Calculations on a free-standing (001) film of 6 cation layers cut from monoclinic (P21/c) HfO2 (2×1 cell, bare, doped with 2 Lu for Hf and 1 O vacancy per 53 Å² cell, dopants in the second cation layer) with LDA on r2SCAN+rVV10 geometries (remark: not checked against measurements; includes a move of the O vacancy to the surface) yield a solution energy of Lu taking up bixbyite Lu2O3 and giving off monoclinic HfO2 of 0.181 eV per Lu and a change in vacuum-level offset upon doping (face nearer the dopants minus far face) of -0.99 eV. With PBEsol ΔSCF on r2SCAN+rVV10 geometries, we obtain for a C atom (bonded to 3 H and C; one of 12 alike) of intact adsorbed Hf(OtBu)4 on amorphous Al2O3 surface at a coverage of 7.2 OH per nm² (adsorbed at a surface density of 0.45 × 10¹⁴ per cm²) (remark: not checked against measurements; one small patch, and a learned potential made the glass; the surface is metastable, as it has a lower form; partly dissociated, with a bond stretched by over 18%; a bond of the surface opens) a core-level C 1s binding-energy shift (relative to C bonded to 3 H and C in gaseous Hf(OtBu)4) of -0.56 eV.